DFT results

[ωB97M-V//r2SCAN+rVV10] SiH3(NiPr2) adsorbed on fluorinated monoclinic ZrO2(-111), with 18.0 F per nm², coverage 0.75 per nm², intact (remark: not checked against measurements; the surface is metastable, as it has a lower form; a bond of the surface opens): Ead (negative values indicate attraction to the surface) = -0.89 eV
[r2SCAN] S substituting for Co at the coincidence interface of CoAl(110) with Si-terminated 3C-SiC(111), substituting on the most open Co site, one solute atom per 0.90 nm², matched at 8:11 surface cells, rotated by 12.4°, SiC strained by 3.1% and -3.3% (remark: not checked against measurements; an idealized interface, with no sites tried inside the SiC; the host has moments that may be an artifact; the interface was relaxed in a higher electronic state): segregation energy relative to a substitutional site in bulk CoAl (negative = favorable segregation) = -2.21 eV
[rev-vdW-DF2] hydroxylated monoclinic HfO2(-111) with terminal and bridging OH densities of 2.3 and 2.3 nm⁻² respectively, band of the C-F stretch of CF bonded to C and two F (mixed with the skeletal bend at C bonded to C and three F; one mode per cell) at the reacting site after the step OH* + CF3COOH → O2CCF3* + H2O, cell covering 1.3 square nanometres (remark: such values missed their lab check in r2SCAN+rVV10; the product may have lower forms): harmonic vibrational wavenumber ν̃ = 1150 cm^-1
[PBEsol ΔSCF on r2SCAN+rVV10 geometries] bare NiAl(110) surface, surface Ni atom (bonded to 6 Al and 4 Ni, and to Ti of the adsorbate; 0.1 Å below the adsorbate-free surface's top heavy atom) beside intact adsorbed TiI4, θ = 1.08 nm⁻² (remark: its lab check passed, but had no case like this; at best metastable, as a reacted form is lower): Ni 2p3/2 core-electron binding energy (CEBE) from EF on a scale anchored to one measured line = 853.32 eV, XPS chemical shift of Ni 2p3/2 from the substrate component = 0.45 eV
[r2SCAN + transition-state theory with a kT/h prefactor] a regular O atom near the interface of amorphous HfO2 on amorphous In2O3, 2.4 Å into the amorphous In2O3 from interface 1, total charge +1, reaction: O-H → H on another O, sought towards the channel's middle (remark: one path at one site in one model; not checked against measurements): log10 of the reverse-reaction rate per second with zero-point vibrational energy correction, 125 °C = -4.2, log10 of the reverse-reaction rate per second with zero-point vibrational energy correction, 400 °C = 3.0
[r2SCAN + SOC] Ni3Hf [P6_3/mmc, No. 194], r²SCAN geometry: (ρ₀λ)_a, constant mean free path = 54.7 ×10⁻¹⁶ Ω m², ρλ along the c axis at constant λ = 24.6 ×10⁻¹⁶ Ω m², ρ0λ from the directionally averaged conductivity in the constant-mean-free-path approximation = 38.9 ×10⁻¹⁶ Ω m²
[rev-vdW-DF2] adlayer of IrCp on Ir(211), 1.82 nm² of surface per periodic cell (remark: not checked against measurements; a forced packing, past saturation): mean energy of formation per adsorbate from Ir(s), CH4(g) and H2(g) at 4.9 per nm² = 5.33 eV
[DD-PBE0] peroxo species hosting self-trapped holes (charge state +2) in reduced-density a-InGaZnO4 (4.75 g/cm³), located within a few Å of an O atom contributing to the VBM, whose bonds were originally 1.91 and 1.98 Å to Zn and 2.06 Å to In, εF at the CBM, relative to the defect-free host (remark: a learned potential made the glass; not checked against measurements, and a related check on crystals missed; one site in one model): energy of formation for charge state +2 = 5.29 eV
[LAK on r2SCAN geometries] In-Ga-Zn oxide (amorphous, 1:3:6 metal atomic ratio), Zn atom (bonded to 4 O; 3.68 Å from the defect) at interstitial H (charge -1; as H on metal; nearest metals Zn at 1.6 Å, Zn at 1.7 Å, Zn at 2.7 Å, Zn at 3.0 Å and Zn at 3.0 Å) (remark: such values missed their lab check; a learned potential made the glass; usually not the lowest form at this charge): QCC C_Q for Zn-67 = 21.5 MHz
[PBE0-D3(BJ)//ωB97X-D3(BJ)] gas-phase reaction e + RuH2(CO)3 → CO⁺ + RuH2(CO)2 + 2e (remark: not checked against measurements): thermochemical threshold Eth(0 K) = 15.68 eV
[LC-ωPBE-D3(BJ)/SMD//B3LYP-D4 with no outer waters] aqueous conversion of [Fe(CH2N5)(H2O)5]⁺ (octahedral, quintet, ligand bound by 1 ring N) to [Fe(CH2N5)(H2O)4]⁺ (trigonal bipyramidal, quintet, ligand bound by 1 ring N), balanced by liquid water; ligand, in any protonation state: 5-aminotetrazolate (remark: not checked against measurements): Gibbs energy change under standard-state conditions at 25 °C = 5.5 kJ/mol
[rev-vdW-DF2] the reaction CH3CH2CHC* → CH3CHCHC* + H* on Al/Ir-terminated IrAl(110) (remark: this method missed its lab check): activation energy from the adsorbed reactant = 0.63 eV
[r2SCAN+rVV10] YF3(010), reaction Y(Me2amd)2* + F* → Y vacancy + YF(Me2amd)2(g) (Me2amd = N,N'-dimethylacetamidinate) at a top Y atom (originally bonded to 8 F), 1.66 nm² cell (remark: not checked against measurements; a state may be metastable): energy required for desorption of the etch product = 5.51 eV
[harmonic transition-state theory on r2SCAN+rVV10//rev-vdW-DF2] CH3CH(CH2)CH3 ligand loss from Al(CH3CH(CH2)CH3)F* to give AlF* and CH3CH(CH2)CH3* on the Al-terminated (110) surface of Al3Ta (remark: the same calculation in rev-vdW-DF2 missed its lab check on barriers; the saddle has no imaginary mode on a rigid slab): log10 kf(200 °C) in s⁻¹ = 2.9, log10 kf(300 °C) in s⁻¹ = 4.7, log10 kf(400 °C) in s⁻¹ = 6.0, log10 of the backward rate constant in site⁻¹ s⁻¹ at 300 °C and unit coverages = 12.5
[LC-ωPBE-D3(BJ)/SMD//B3LYP-D4] the aqueous reaction CH3C(O)OOH + SiH2(OH)(PH2) → CH3COOH + SiH2(OH)(OPH2), undissociated molecules at 1 mol/L in pure water, no explicit solvent (remark: checked against only a few measurements): reaction Gibbs energy ΔrG at 25 °C = -394.1 kJ/mol
[r2SCAN+rVV10] Ge-doped m-Hf0.5Zr0.5O2 (P21/c), 6.25 cat% Ge, film constrained in plane to the (001) net of the polar phase, biaxially strained by 0%, own lowest-energy orientation, alloy modeled by one Hf15Zr15Ge2O64 SQS (remark: not checked against measurements): average clamped static dielectric constant = 19.1, strain-clamped static relative permittivity normal to the film, longest cell axis out of plane and unique twofold axis in plane = 16.0, average ion-clamped dielectric constant ε∞ = 4.75, lowest principal static dielectric constant at constant strain = 15.9, second-largest principal static permittivity at constant strain = 20.5, highest principal static relative permittivity at constant strain = 20.9
[r2SCAN+rVV10] 4H-SiC(0001), with one H on each top Si atom, after adsorbing 2.0 H per nm², simulation cell with a 0.98 nm² cross-section parallel to the surface (remark: a rebuilt layer, which a real surface needn't reach; on the hexagonally stacked one of this polytype's two terraces): number of back bonds broken in the simulation cell = 1
[CCSD(T)//ωB97X-D3(BJ)] Ru⁻ + OH channel in DEA to Ru(OH) in the gas phase (remark: not checked against measurements; an atom's spin-orbit lowering may be too small): thermochemical threshold Eth(0 K) = 2.23 eV
[transition-state theory on RPBE//r2SCAN+rVV10] β-Si3N4(0001) surface with 6.0 NH2 groups and 6.0 NH groups per nm², etch step (*N)2(*NH)SiH + HF(g) + H2O(g) → (*N)2SiHF···*NH2 + H2O(g) (HF adding across the Si-N back bond (to *NH), with H2O as the proton's relay), computational cell spanning 1.50 nm² in the surface plane (remark: r2SCAN+rVV10 missed its lab check on barriers; the products lie above the transition state): log base 10 of the per-second reaction rate constant of the adsorbed species at 25 °C = -3.3, log base 10 of the per-second reaction rate constant of the adsorbed species at 250 °C = 3.2, log base 10 of the per-second reaction rate constant of the adsorbed species at 600 °C = 6.7
[ωB97M-V//ωB97X-D3(BJ)] gaseous Si(NMe2)4, name: tetrakis(dimethylamino)silane (remark: not checked against measurements): vertical ionisation energy (VIE) = 7.78 eV, adiabatic ionization energy = 7.28 eV
[r2SCAN+rVV10] a 6-atom Cu cluster on a free monolayer of MoS2, with one top S in 16 missing, lowest form found, unreacted with the surface (remark: this method missed its lab check; each separated part has a vacancy of its own): Eb = [n E_adatom/slab − E_cluster/slab − (n − 1) E_slab]/n = -0.28 eV, detachment energy of one atom to an isolated adatom = -0.06 eV, energy required to break up into separate 4- and 2-atom clusters on the surface = -0.13 eV, energy required to break up into separate 3- and 3-atom clusters on the surface = 0.03 eV
[HSE06//r2SCAN+rVV10] initially bare Si(100), with buckled dimers (p(2×2)), after adsorbing 13.5 Cl per nm², removal of one surface atom as SiCl4(g), 1.18 nm² cell (remark: not checked against measurements; a rebuilt layer, which a real surface needn't reach; an upper bound): E_rem, lowest value among the sites found, any ligands sourced from the surface = 0.95 eV
[r2SCAN+rVV10] wurtzite AlN with Be on 16.7% of the cation sites and Hf on 16.7% of the cation sites, stress-free, one quasi-random Al32Be8Hf8N48 cell, uniform polarization reversal through the layered hexagonal structure: average relative displacement of anions and cations on polarization reversal = 1.078 angstrom, average dynamical charge per anion along the switching path = -2.94 e
[PBEsol] tetragonal (P42/nmc) ZrO2 with In on 6.25% of the cation sites and compensating vacancies on 1.56% of the O sites, clamped to the polar phase's (001) plane at -2% biaxial strain, in its own lowest orientation, one quasi-random Zr30In2O63 cell (remark: not checked against measurements): average ion-clamped dielectric constant ε∞ = 5.55